Calculated properties

PbInF7 (space group P2_1) by r2SCAN+rVV10 -> holes' distance to the next band at their edge 0.21 eV, electrons' least distance to the next band, among the states near their edge 2.43 eV, holes' least distance to the next band, among the states near their edge 0.00 eV, distance from the electrons' edge to the other spin's 0.00 eV, distance from the holes' edge to the other spin's 0.00 eV
ThTcRuP2(001) surface (space group I-4m2) by RPBE (remark: on the Th side of (001), with the saddle 0.11 eV below the gas) -> barrier to splitting gaseous N2 in RPBE 0.00 eV
Li8HgCd3Cl16(001) surface (space group Pm) by band alignment in G0W0 (on r2SCAN's bands) -> ionisation energy by G0W0 10.10 eV, electron affinity by G0W0 at the most stable face 5.15 eV
VCr3B4 (space group Cm) by DFT-r2SCAN -> net magnetic moment 0.00 μB/atom
CH3|Ge1Si1|H at +0.9% strain with 16.5×10¹² holes per cm² by VASP (PBE, rigid bands) -> Stark shift of the gap 36 meV
B2 MgTl (space group Pm-3m) by DFT-PBEsol -> formation energy -0.08 eV/atom; vs experimental value: formation enthalpy = -12 kcal/mol (298 K)
Rb26Si6O25 (space group P-3) by DFT-r2SCAN -> net magnetic moment 0.00 μB/atom
Li3AgTe2 (space group Cmcm), interstitial H atom (H(i)) by the study of a defect (r2SCAN, against HSE06's band edges) -> defect's formation energy in mid-gap, under the growth that favours it 1.95 eV, formation energy of interstitial H⁺ at the valence-band top 1.10 eV
Ba2Pd2Pb(110) surface (space group C2/c) by DFT-r2SCAN -> surface energy 0.58 J/m2
CuAlSeS (space group Pmc2_1) by DFT-HSE06 -> calculated band gap 2.30 eV
Tl2TeI6 (space group P21/c), interstitial H by r2SCAN+rVV10, against HSE06's band edges -> defect's deepest level, from the nearer band edge 0.88 eV, defect's donor level, below the conduction-band bottom 0.88 eV, interstitial hydrogen's acceptor level above the valence-band top 1.34 eV
elpasolite Cs2NaScBr6 (space group Fm-3m) by r2SCAN with spin-orbit coupling, ΔSCF scaled to measurement -> energy of Bi³⁺'s A band in absorption 3.40 eV